We ran DFT-PBEsol on Al4FeGa2Y2 (I4/mmm) and found that its energy of mixing from Y2FeGa6 and Y2FeAl6 in the Fm-3m structure is 1.433 meV/atom.